DFT results

- O12P3SnTiZn (space group #161): r²SCAN+U m(Ti) 0.71 μB
- Am2(C2O4)3·6H2O (space group #2): r²SCAN+rVV10 μ0M 0.37 T